When As<sub>4</sub>GeMg<sub>2</sub>Pb [I-4] is calculated with PBEsol, the ΔE<sub>f</sub> is -0.2 eV per atom. When Pt<sub>2</sub>SSe<sub>5</sub>Ta [P3m1] (under 3 GPa) is calculated with HISS+SOC, the average DOS within approximately ±0.2 eV of the Fermi level is 0.205 states/eV per atom. When BiCa<sub>2</sub>LaO<sub>6</sub> [R-3] is calculated with r2SCAN, the lowest optical-branch frequency at the BZ center (negative for an imaginary mode) is 125.9 cm-1. When ordered In<sub>0.25</sub>Ga<sub>0.25</sub>Al<sub>0.5</sub>P [Cm] (-1.5% equibiaxial strain in (001)) is calculated with MACE-MPA-0+D3(BJ) (machine-learned potential), the E<sub>strained</sub> − E<sub>unstrained</sub> is 4.102 meV/atom and the average in-plane stress (tensile positive) is -2.033 GPa. We ran LDA on Hf<sub>2</sub>N<sub>4</sub>TaZr [Pmm2] and found that its average DOS within approximately ±0.2 eV of the Fermi level is 0.352 states/eV per atom. When Ta6Zn2GaAl3 [C2] is calculated with BEEF-vdW, the ΔE<sub>f</sub> is -0.1 eV per atom. We ran HISS on RuAl (ruthenium aluminide) [P2<sub>1</sub>3] (lattice fixed to that of PtAl) and found that its average DOS within approximately ±0.2 eV of the Fermi level is 0.528 states/eV per atom. We ran PBEsol on Pd<sub>4</sub>Se [P-42<sub>1</sub>c] (uniaxial strain ∥ [001]: +3.6%, transverse dimensions constant) (remark: without LO-TO splitting) and found that its highest optical phonon frequency at Γ is 215 cm-1. When AlAsGaN [Pmn2<sub>1</sub>] is calculated with r2SCAN, the lattice constant a is 3.514 Å, the b lattice parameter is 7.302 Å, the lattice constant c is 4.864 Å, the mass density is 4.940 g/cc, the mean distance to the closest neighbouring atom is 2.052 Å and the mean separation ⟨d⟩ between aluminum and its 3 closest neighbors is 1.981 Å. When Li<sub>3</sub>SbS<sub>4</sub> (lithium thioantimonate) [P-43m] is calculated with PBEsol, the theoretical direct band gap is 1.236 eV. We ran r2SCAN on Ag2AlGaS3Te [P1] (remark: doubtful) and found that its directionally averaged hole effective mass (harmonic mean) is 0.477 m_0. When Al<sub>3</sub>PtTi<sub>2</sub> [R-3m] is calculated with r2SCAN, the lowest optical-branch frequency at the BZ center (negative for an imaginary mode) is 96.70 cm-1. We ran LDA on Pt (platinum) [P6<sub>3</sub>/mmc] (remark: doubtful: it includes the strain energy of another functional's geometry) and found that its energy relative to fcc is 31.39 meV/atom. When VRu2Zn [P4/mmm] (-1% uniaxial strain along [110]) is calculated with HSE03, the theoretical bandgap is 0.0 eV. When InV<sub>2</sub> [I4/mmm] (-1% equibiaxial strain in (001)) is calculated with LDA, the cell volume per atom is 15 A^3/atom. When TiMo2CN2 [Cm] is calculated with PBEsol, the cell volume per atom is 10 A^3/atom. When Al4GaSb4As [Imm2] is calculated with evGW0@r2SCAN, the theoretical direct band gap is 1.476 eV. We ran WC on AuCu<sub>3</sub>In<sub>8</sub> [Pm-3m] and found that its theoretical bandgap is 0.0 eV. When CaCu<sub>2</sub>Te<sub>2</sub> [P-3m1] is calculated with PBEsol (remark: doubtful), the average electronic part of the relative permittivity is 11.38 and the zero-frequency electronic refractive index (directional average) is 3.373. We ran HISS on IrPt<sub>4</sub>RuSc<sub>6</sub> [C2/m] (remark: doubtful: the cells may differ in a second way, such as a distortion that only some of them made, so their differences needn't come from the stated change) and found that its average DOS within approximately ±0.4 eV of the Fermi level is 0.338 states/eV per atom and its mixing enthalpy with respect to P-3m1 Sc<sub>3</sub>RuPt<sub>2</sub> and P-3m1 Sc<sub>3</sub>IrPt<sub>2</sub> is -1.061 meV/atom. We ran r2SCAN on CSn<sub>7</sub> [P-43m] (+4.5% shear, axes [001] and [110]) (remark: without LO-TO splitting) and found that its highest optical phonon frequency at Γ is 443 cm-1. When AsGaP<sub>4</sub>Sb<sub>4</sub> [Imm2] is calculated with PET-OMat-S (machine-learned potential), the ΔE<sub>f</sub> is 0.2 eV per atom. We ran rVV10 on HfMoS<sub>3</sub>Te [P3m1] (+1.6% equibiaxial strain in (0001)) and found that its average DOS within approximately ±0.2 eV of the Fermi level is 0.378 states/eV per atom, its E<sub>strained</sub> − E<sub>unstrained</sub> is 6.603 meV/atom and its average in-plane stress (tensile positive) is 2.886 GPa. We ran PET-OMAD-S (machine-learned potential) on Ag<sub>2</sub>HfIr [P4/mmm] and found that its compression modulus is 175 GPa.